Simulation summary

Q: What does HSE06 give for KZnP (P63/mmc, No. 194)?
A: The calculated maximum gap around the Fermi energy is 1.633 eV and the calculated highest occupied to lowest unoccupied eigenvalue gap is 1.633 eV.

Task: estimate the AM05 result for Tl substituting for In in wolframite InTaO4 (P2/c) (25% Tl).
Answer: calculated maximum gap around the Fermi energy 2.922 eV and calculated highest occupied to lowest unoccupied eigenvalue gap 2.922 eV

Task: estimate the HISS result for the point defect Sn_Sb (site 1 of 2) in FrRbSb3 (Fmmm, No. 69) (1 in 18).
Answer: calculated maximum gap around the Fermi energy 0.330 eV, calculated highest occupied to lowest unoccupied eigenvalue gap 0.194 eV, net spin magnetic moment per cell 1 μ_B and maximum spin magnetic moment on a single atom 0.174 μ_B

Q: What does HSE06 give for Y7RuO12 (P1, No. 1) (close pair)?
A: The calculated maximum gap around the Fermi energy is 2.376 eV, the calculated highest occupied to lowest unoccupied eigenvalue gap is 2.376 eV, the net spin magnetic moment per cell is 2 μ_B and the maximum spin magnetic moment on a single atom is 0.740 μ_B.

Task: estimate the MN12-SX result for Cs2SrF4 (I4/mmm, No. 139).
Answer: calculated maximum gap around the Fermi energy 7.085 eV and calculated highest occupied to lowest unoccupied eigenvalue gap 7.085 eV

Task: estimate the r2SCAN result for the neutral point defect V_Zn (site 3 of 3) in ordered Mg0.5Cd0.125Zn0.375O (Pm, No. 6) (32-atom cell).
Answer: calculated maximum gap around the Fermi energy 1.543 eV and calculated highest occupied to lowest unoccupied eigenvalue gap 0.134 eV

Q: What does DD-RSH-CAM give for Sr substituting for Mg in CaMgRuH6 (F-43m) (1 in 8)?
A: The calculated maximum gap around the Fermi energy is 5.091 eV and the calculated highest occupied to lowest unoccupied eigenvalue gap is 5.091 eV.

Task: estimate the r2SCAN result for the neutral point defect Sb_As (site 1 of 4) in ordered GaAs0.625Sb0.375 (P-4, No. 81) (32-atom cell).
Answer: calculated maximum gap around the Fermi energy 0.598 eV and calculated highest occupied to lowest unoccupied eigenvalue gap 0.598 eV